First-principles data

Calculations on the reaction Al(C2H5)3Cl* + TiCpCl2* → Ti(C2H5)CpCl2* + Al(C2H5)2Cl* on Al-terminated γ-TiAl(110) with harmonic transition-state theory on RPBE//rev-vdW-DF2 (remark: a lower path, on which other bonds change too, may exist; only an estimate, as no saddle converged; further bonds break past the saddle) yield a log10 of the backward rate constant in s⁻¹ (300 °C, per site at unit coverages) of 1.2.

With ωB97M-V/C-PCM//B3LYP-D4, we obtain for aqueous Si-N scission with HF as the etching species (Si(CH3)2(NH2)-NHSiH3 cluster for SiCN) (3 additional explicit water molecules, 1 M etchant, associative mechanism) (remark: this method missed its lab check; the change with temperature is unreliable; probably overstates the barrier, as another protonated group would leave first; ωB97M-V's Si-N barriers are far below those from measured etch rates) a log10 of the Eyring rate per bond in s⁻¹ (80 °C, 1 mol/L of etchant) of 3.5.

Calculations on Al randomly substituted for Ta in N1 Ta2 (P-3m1) (3.0 defects per 100 lattice sites, i.e. 5% of the Ta sublattice) with PBEsol yield a shortest distance from Al to the nearest Al of 2.77 Å, a shortest distance from Al to the nearest N of 2.11 Å, a shortest distance from Al to the nearest Ta of 2.81 Å, a shortest distance from N to the nearest N of 2.83 Å, a shortest distance from N to the nearest Ta of 2.12 Å and a shortest distance from Ta to the nearest Ta of 2.90 Å.

With r²SCAN + SOC, we obtain for Nb5Se4 (I4/m) (r2SCAN structure) a mean Fermi velocity of 4.02 ×10⁵ m/s.

With optB88-vdW//rev-vdW-DF2, we obtain for *SiClF3 → *SiF3 + *Cl on t-MoSi2(112) (tetragonal phase, Si-terminated) (remark: not checked against measurements) a reaction energy (each species adsorbed separately) of -1.21 eV.

Calculations on the gas-phase dissociative ionization e⁻ + Mg(thd) → Mg⁺ + thd + 2 e⁻ (thd: 2,2,6,6-tetramethyl-3,5-heptanedionato) with PBE0-D3(BJ)//ωB97X-D3(BJ) (remark: not checked against measurements) yield a thermochemical threshold energy at 0 K of 11.00 eV.

With HSE06, we obtain for H-decorated O vacancy near the interface of amorphous HfO2 on amorphous InGaZn4O7 (in the amorphous InGaZn4O7, 6.7 Å away from interface 1) (remark: one site in one model) a net spin moment (charge state +1) of 0.00 μB, a length of the H atom's shortest bond, to Ga (charge state +1) of 1.587 Å and an intrinsic atomic orbital (IAO) charge of the H atom (charge state +1) of -0.21 e.

With a collision-limit estimate on PBE0-D3(BJ), we obtain for the gas-phase reaction ZnH(SiH3) → Zn(SiH3) + H (remark: not checked against measurements) a log10 of an upper bound on the high-pressure rate constant in s⁻¹ (200 °C) of -16.6, a log10 of an upper bound on the high-pressure rate constant in s⁻¹ (300 °C) of -10.7 and a log10 of an upper bound on the high-pressure rate constant in s⁻¹ (400 °C) of -6.7.

With LAK on r²SCAN geometries, we obtain for an O atom (neighbours Ga at 2.02 Å (which has 5 O), In at 2.08 Å (5 O), In at 2.10 Å (5 O), Zn at 2.40 Å (5 O); 2.55 Å from the defect) at an O vacancy holding one H (charge -1; as H on metal; the missing O was bonded to 1 In, 1 Ga and 1 Zn; nearest metals In at 1.6 Å, Ga at 1.7 Å, Zn at 2.5 Å, Zn at 2.7 Å and Ga at 3.7 Å) in amorphous InGaZnO4 (remark: such values missed their lab check; a learned potential made the glass; metals trap two of the electrons, and in HSE06 such forms are almost never as stable as charge +1) a quadrupole coupling C_Q of ¹⁷O of 3.80 MHz and a field-gradient asymmetry η of 0.12.

With optB88-vdW//rev-vdW-DF2, we obtain for the SiN(C(CH3)(NCH3))(CH3) surface species on cobalt (0001) (remark: the same calculation in rev-vdW-DF2 missed its lab check) a formation energy (against CH4(g), NH3(g), SiH4(g) and H2(g)) of 2.53 eV.

With r2SCAN, we obtain for a Ga atom (with a share of the trapped electrons; neighbours O at 1.88, 1.89 and 1.94 Å; nearest metal Zn at 2.75 Å; 1.46 Å from the defect) at an O vacancy (charge 0; the missing O was bonded to 2 In, 1 Ga and 1 Zn; nearest metals Ga at 1.5 Å, In at 1.9 Å, Zn at 2.0 Å, In at 2.6 Å and Ga at 3.0 Å) in amorphous In-Ga-Zn oxide (In:Ga:Zn = 3:1:2) (remark: a learned potential made the glass) a gain of s electrons in the atom's sphere (relative to the same atom without the defect) of 0.10.

Calculations on SiFI3 on CsCl-type RuSi(110) terminated by both Ru and Si with rev-vdW-DF2 (remark: this method missed its lab check on binding energies; some starts fell apart, so it may be short-lived) yield a harmonic free energy of adsorption at 10 Pa (200 °C) of 0.22 eV, a harmonic free energy of adsorption at 10 Pa (300 °C) of 0.49 eV and a harmonic free energy of adsorption at 10 Pa (400 °C) of 0.75 eV.